With r2SCAN meta-GGA, we obtain for As₂GeZn (P4̄m2, No. 115) (at 300 kelvin) a single-grain lattice thermal conductivity κ_l (a axis, 100 nm grain) of 12 W/(m·K), a b-axis lattice thermal conductivity of a single 100 nm grain of 12 W/(m·K) and a lattice contribution to the thermal conductivity along c within one grain of size 100 nm of 8.7 W/(m·K).

Calculations on Ba₃Bi₂N₂Sr₃ (P6₃/mmc, No. 194) (at 300 kelvin) with r2SCAN+rVV10 yield a single-grain lattice thermal conductivity κ_l (a axis, 100 nm grain) of 0.75 W/(m·K), a b-axis lattice thermal conductivity of a single 100 nm grain of 0.75 W/(m·K) and a lattice contribution to the thermal conductivity along c within one grain of size 100 nm of 0.91 W/(m·K).

With r2SCAN+U, we obtain for CoCrFeO₄ (Imma, No. 74) (at 600 kelvin) a single-grain lattice thermal conductivity κ_l (a axis, 100 nm grain) of 6.8 W/(m·K), a b-axis lattice thermal conductivity of a single 100 nm grain of 8.9 W/(m·K) and a lattice contribution to the thermal conductivity along c within one grain of size 100 nm of 6.8 W/(m·K).

Calculations on B₂HO₉P₂Rb (P2₁/c, No. 14) (at 600 kelvin) with r2SCAN meta-GGA yield a single-grain lattice thermal conductivity κ_l (a axis, 100 nm grain) of 1.5 W/(m·K), a b-axis lattice thermal conductivity of a single 100 nm grain of 1.2 W/(m·K) and a lattice contribution to the thermal conductivity along c within one grain of size 100 nm of 1.3 W/(m·K).

With r2SCAN meta-GGA, we obtain for scheelite-type O₄SmV (at 600 kelvin) a single-grain lattice thermal conductivity κ_l (a axis, 100 nm grain) of 3.1 W/(m·K), a b-axis lattice thermal conductivity of a single 100 nm grain of 3.1 W/(m·K) and a lattice contribution to the thermal conductivity along c within one grain of size 100 nm of 2.5 W/(m·K).

With r2SCAN meta-GGA, we obtain for Ba₄Hf₃O₁₀ (I4/mmm, No. 139) (at 600 kelvin) a single-grain lattice thermal conductivity κ_l (a axis, 100 nm grain) of 2.5 W/(m·K), a b-axis lattice thermal conductivity of a single 100 nm grain of 2.5 W/(m·K) and a lattice contribution to the thermal conductivity along c within one grain of size 100 nm of 1.4 W/(m·K).

With r2SCAN meta-GGA, we obtain for O₆PtSrTe (P312, No. 149) (at 300 kelvin) a single-grain lattice thermal conductivity κ_l (a axis, 100 nm grain) of 8.3 W/(m·K), a b-axis lattice thermal conductivity of a single 100 nm grain of 8.3 W/(m·K) and a lattice contribution to the thermal conductivity along c within one grain of size 100 nm of 2.8 W/(m·K).

Calculations on O₁₂PtY₆ (R3̄, No. 148) (at 600 kelvin) with r2SCAN meta-GGA yield a single-grain lattice thermal conductivity κ_l (a axis, 100 nm grain) of 1.9 W/(m·K), a b-axis lattice thermal conductivity of a single 100 nm grain of 1.9 W/(m·K) and a lattice contribution to the thermal conductivity along c within one grain of size 100 nm of 2.1 W/(m·K).

With r2SCAN meta-GGA, we obtain for Ag₂B₂SSe₃ (C2, No. 5) (at 300 kelvin) a single-grain lattice thermal conductivity κ_l (a axis, 100 nm grain) of 0.74 W/(m·K), a b-axis lattice thermal conductivity of a single 100 nm grain of 0.93 W/(m·K) and a lattice contribution to the thermal conductivity along c within one grain of size 100 nm of 0.90 W/(m·K).

Calculations on GeNaO₅Sb (C2/c, No. 15) (at 300 kelvin) with r2SCAN meta-GGA yield a single-grain lattice thermal conductivity κ_l (a axis, 100 nm grain) of 2.9 W/(m·K), a b-axis lattice thermal conductivity of a single 100 nm grain of 2.2 W/(m·K) and a lattice contribution to the thermal conductivity along c within one grain of size 100 nm of 3.2 W/(m·K).

Calculations on LaO₆Rh₂ (P3̄1m, No. 162) (at 600 kelvin) with r2SCAN meta-GGA yield a single-grain lattice thermal conductivity κ_l (a axis, 100 nm grain) of 3.1 W/(m·K), a b-axis lattice thermal conductivity of a single 100 nm grain of 3.1 W/(m·K) and a lattice contribution to the thermal conductivity along c within one grain of size 100 nm of 1.9 W/(m·K).

With r2SCAN meta-GGA, we obtain for Mg2Al3CrS8 (R-3m) (at 300 K) a single-grain lattice thermal conductivity κ_l (a axis, 100 nm grain) of 6.4 W/(m·K), a b-axis lattice thermal conductivity of a single 100 nm grain of 6.4 W/(m·K) and a lattice contribution to the thermal conductivity along c within one grain of size 100 nm of 7.2 W/(m·K).

Calculations on MnO₈Sb₂Sn (Cmmm, No. 65) (at 600 kelvin) with r2SCAN+U yield a single-grain lattice thermal conductivity κ_l (a axis, 100 nm grain) of 8.5 W/(m·K), a b-axis lattice thermal conductivity of a single 100 nm grain of 5.3 W/(m·K) and a lattice contribution to the thermal conductivity along c within one grain of size 100 nm of 9.5 W/(m·K).

Calculations on GaLa₃NiS₇ (P6₃, No. 173) (at 600 kelvin) with r2SCAN meta-GGA yield a single-grain lattice thermal conductivity κ_l (a axis, 100 nm grain) of 0.71 W/(m·K), a b-axis lattice thermal conductivity of a single 100 nm grain of 0.71 W/(m·K) and a lattice contribution to the thermal conductivity along c within one grain of size 100 nm of 1.1 W/(m·K).

Calculations on AlSb (P4₂/mnm, No. 136) (at 600 kelvin) with r2SCAN+rVV10 yield a single-grain lattice thermal conductivity κ_l (a axis, 100 nm grain) of 4.0 W/(m·K), a b-axis lattice thermal conductivity of a single 100 nm grain of 4.0 W/(m·K) and a lattice contribution to the thermal conductivity along c within one grain of size 100 nm of 5.8 W/(m·K).

With r2SCAN+rVV10, we obtain for Y4SnTe4 (C2/m) (at 300 K) (remark: metallic, and in good metals electrons carry most of the heat; the lattice part leaves out scattering by electrons, so may be too high) a single-grain lattice thermal conductivity κ_l (a axis, 100 nm grain) of 2.1 W/(m·K), a b-axis lattice thermal conductivity of a single 100 nm grain of 3.9 W/(m·K) and a lattice contribution to the thermal conductivity along c within one grain of size 100 nm of 2.3 W/(m·K).

With r2SCAN meta-GGA, we obtain for Al₂InP₃ (Cc, No. 9) (at 300 kelvin) a single-grain lattice thermal conductivity κ_l (a axis, 100 nm grain) of 7.2 W/(m·K), a b-axis lattice thermal conductivity of a single 100 nm grain of 5.8 W/(m·K) and a lattice contribution to the thermal conductivity along c within one grain of size 100 nm of 8.4 W/(m·K).

Calculations on Be4Te3Se (P-4m2) (at 600 K) with r2SCAN meta-GGA yield a single-grain lattice thermal conductivity κ_l (a axis, 100 nm grain) of 12 W/(m·K), a b-axis lattice thermal conductivity of a single 100 nm grain of 12 W/(m·K) and a lattice contribution to the thermal conductivity along c within one grain of size 100 nm of 7.5 W/(m·K).

Calculations on Ca₂N₅NbW (Cmc2₁, No. 36) (at 600 kelvin) with r2SCAN meta-GGA yield a single-grain lattice thermal conductivity κ_l (a axis, 100 nm grain) of 4.1 W/(m·K), a b-axis lattice thermal conductivity of a single 100 nm grain of 1.3 W/(m·K) and a lattice contribution to the thermal conductivity along c within one grain of size 100 nm of 1.4 W/(m·K).

With r2SCAN meta-GGA, we obtain for GaO₄Ta (Pnc2, No. 30) (at 300 kelvin) a single-grain lattice thermal conductivity κ_l (a axis, 100 nm grain) of 5.1 W/(m·K), a b-axis lattice thermal conductivity of a single 100 nm grain of 4.8 W/(m·K) and a lattice contribution to the thermal conductivity along c within one grain of size 100 nm of 3.4 W/(m·K).

Calculations on zircon-type BO₄Ta (at 600 kelvin) with r2SCAN meta-GGA yield a single-grain lattice thermal conductivity κ_l (a axis, 100 nm grain) of 11 W/(m·K), a b-axis lattice thermal conductivity of a single 100 nm grain of 11 W/(m·K) and a lattice contribution to the thermal conductivity along c within one grain of size 100 nm of 11 W/(m·K).

With r2SCAN meta-GGA, we obtain for BaAl2Si2O8 (P21/c) (at 300 K) a single-grain lattice thermal conductivity κ_l (a axis, 100 nm grain) of 2.7 W/(m·K), a b-axis lattice thermal conductivity of a single 100 nm grain of 2.4 W/(m·K) and a lattice contribution to the thermal conductivity along c within one grain of size 100 nm of 2.3 W/(m·K).

Calculations on CoCu₂O₃ (Pmmn, No. 59) (at 600 kelvin) with r2SCAN+U yield a single-grain lattice thermal conductivity κ_l (a axis, 100 nm grain) of 6.7 W/(m·K), a b-axis lattice thermal conductivity of a single 100 nm grain of 4.3 W/(m·K) and a lattice contribution to the thermal conductivity along c within one grain of size 100 nm of 2.5 W/(m·K).

With r2SCAN meta-GGA, we obtain for langasite-type Ba₃Ga₃NbO₁₄Si₂ (at 600 kelvin) a single-grain lattice thermal conductivity κ_l (a axis, 100 nm grain) of 1.3 W/(m·K), a b-axis lattice thermal conductivity of a single 100 nm grain of 1.3 W/(m·K) and a lattice contribution to the thermal conductivity along c within one grain of size 100 nm of 1.7 W/(m·K).

With r2SCAN meta-GGA, we obtain for Sr4MgSi2N6 (Fddd) (at 300 K) a single-grain lattice thermal conductivity κ_l (a axis, 100 nm grain) of 5.6 W/(m·K), a b-axis lattice thermal conductivity of a single 100 nm grain of 2.2 W/(m·K) and a lattice contribution to the thermal conductivity along c within one grain of size 100 nm of 2.0 W/(m·K).

With r2SCAN meta-GGA, we obtain for AsGaO₆Sn (P3̄1c, No. 163) (at 600 kelvin) a single-grain lattice thermal conductivity κ_l (a axis, 100 nm grain) of 6.7 W/(m·K), a b-axis lattice thermal conductivity of a single 100 nm grain of 6.7 W/(m·K) and a lattice contribution to the thermal conductivity along c within one grain of size 100 nm of 7.1 W/(m·K).

With r2SCAN meta-GGA, we obtain for LuYO2(O2) (Cm) (at 600 K) a single-grain lattice thermal conductivity κ_l (a axis, 100 nm grain) of 6.2 W/(m·K), a b-axis lattice thermal conductivity of a single 100 nm grain of 5.6 W/(m·K) and a lattice contribution to the thermal conductivity along c within one grain of size 100 nm of 3.8 W/(m·K).

Calculations on CoO₄Te (P2₁/c, No. 14) (at 300 kelvin) with r2SCAN+U yield a single-grain lattice thermal conductivity κ_l (a axis, 100 nm grain) of 8.0 W/(m·K), a b-axis lattice thermal conductivity of a single 100 nm grain of 9.7 W/(m·K) and a lattice contribution to the thermal conductivity along c within one grain of size 100 nm of 13 W/(m·K).

With r2SCAN meta-GGA, we obtain for t-BFe₃ (I4̄, No. 82) (at 600 kelvin) (remark: metallic, and in good metals electrons carry most of the heat; the lattice part leaves out scattering by electrons, so may be too high) a single-grain lattice thermal conductivity κ_l (a axis, 100 nm grain) of 3.6 W/(m·K), a b-axis lattice thermal conductivity of a single 100 nm grain of 3.6 W/(m·K) and a lattice contribution to the thermal conductivity along c within one grain of size 100 nm of 4.4 W/(m·K).

With r2SCAN meta-GGA, we obtain for N₂O₃Zr₃ (Cm, No. 8) (at 300 kelvin) a single-grain lattice thermal conductivity κ_l (a axis, 100 nm grain) of 5.6 W/(m·K), a b-axis lattice thermal conductivity of a single 100 nm grain of 8.1 W/(m·K) and a lattice contribution to the thermal conductivity along c within one grain of size 100 nm of 7.8 W/(m·K).

Calculations on Al₂Ba₂CaP₄ (C2/m, No. 12) (at 300 kelvin) with r2SCAN+rVV10 yield a single-grain lattice thermal conductivity κ_l (a axis, 100 nm grain) of 2.2 W/(m·K), a b-axis lattice thermal conductivity of a single 100 nm grain of 4.1 W/(m·K) and a lattice contribution to the thermal conductivity along c within one grain of size 100 nm of 1.5 W/(m·K).

Calculations on Y4CoCr3O12 (P-1) (at 300 K) with r2SCAN+U yield a single-grain lattice thermal conductivity κ_l (a axis, 100 nm grain) of 5.7 W/(m·K), a b-axis lattice thermal conductivity of a single 100 nm grain of 5.7 W/(m·K) and a lattice contribution to the thermal conductivity along c within one grain of size 100 nm of 6.0 W/(m·K).